DFT results

Crystal	Symmetry	System	Method	Remark	Result
Ag3PTe4	Pmn21	(100) surface plane, 13.0 Å thick film	r2SCAN+SOC	doubtful: it includes the strain energy of another functional's geometry	E_surf 0.26 J m⁻²
Al2GaAs3	Pmn21	(100) surface plane, 4.0 Å thick film	DFT-HSE06	-	mean nearest-neighbour (NN) spacing 2.390 Å; geometric slab thickness excluding atomic radii 2.470 Å; shortest interatomic distance d_min 2.388 Å
Zr4Sn2CN	P-3m1	(11-20) surface, 5.0 Å film	r2SCAN+rVV10+SOC	-	computed band-gap energy 0.00 eV
GeSi6C6Sn	Cm	-	optB88-vdW	-	DOS near EF (about ±0.4 eV) 0.072 states/eV per atom
InZn2Ca2	P4/mbm	In-site Mg, 1/6 substitution	PET-OMat-S (machine-learned potential)	-	substitution energy 0.47 eV
ZnCrZr2	P4/mmm	(110) surface plane, 9.2 Å thick film	PBEsol+DMFT	-	highest long-lived on-site d-electron moment in the paramagnetic (PM) phase 3.119 μ_B; maximum equal-time d-shell moment 3.475 μ_B
RhTa5	P4/mmm	(110) surface plane, 4.6 Å thick film	r2SCAN+D3(BJ)-ATM	-	E_surf 2.88 J m⁻²
C2NH8Br	P21/m	-	HSE06+D3	-	computed max. energy gap near EF 6.231 eV; computed energy gap between occupied and unoccupied states 6.231 eV